First-principles data

compound & symmetry & case & functional & remark & result \\
\hline
AgNbZr$_{2}$ & - & (110) slab, thickness: approx. 7 Å & r2SCAN meta-GGA & - & electronic DOS in a window of about ±0.2 eV centered on the Fermi energy 1.354 states/eV per atom \\
Ir$_{2}$MgO$_{6}$ & P4$_{2}$/mnm & - & MACE-MPA-0 (machine-learned potential) & - & volume per atom 10.9 Å³/atom \\
HfSbS$_{4}$ & C2/m & atomically thin sheet, 2-layer-thick film & HSE06+D3(BJ) & - & theoretical electronic band gap 0.00 eV \\
Rh$_{3}$V & P6$_{3}$/mmc & - & r2SCAN meta-GGA & - & ΔE$_{f}$ -0.42 eV atom⁻¹ \\
Zn3SSeTe(100) & Imm2 & 8.1 Å film & HSE06 hybrid DFT & - & theoretical direct gap E$_{g}$,dir 2.452 eV \\
BPSe$_{4}$ & P222 & arsenic-on-selenium substitution ($\mathrm{As_{Se}}$) (site 1 of 2), 1 out of 32 & r2SCAN+D3(BJ) & - & ΔE$_{sub}$ 1.16 eV \\
CuCa$_{2}$ & Pnma & - & r2SCAN meta-GGA & - & ΔE$_{f}$ -0.08 eV atom⁻¹ \\
LiRbBr$_{2}$ & Immm & - & GGA-PBEsol & - & Debye temperature from elastic constants 135.8 K \\
In$_{2}$Rh$_{3}$Mg & P4/mmm & - & HSE06 hybrid DFT & - & electronic DOS in a window of about ±0.2 eV centered on the Fermi energy 0.155 states/eV per atom \\
Ba2WAlO6 & Fm-3m & Zn substituting for Al, 1 in 4 & MS1 & doubtful: it includes the strain energy of another functional's geometry & ΔE$_{sub}$ 2.32 eV \\
InSb$_{5}$Te$_{9}$ & Cm & atomically thin sheet, 1-layer slab & r2SCAN+D3(BJ) & doubtful & CBM depth below vacuum 4.55 eV \\
Ga2TeS & Cm & neutral Te-on-S antisite (site 3 of 3), 36-atom cell, from the pure elements & SevenNet-l3i5+D3(BJ) (machine-learned potential) & - & E$_{form}$ 0.66 eV \\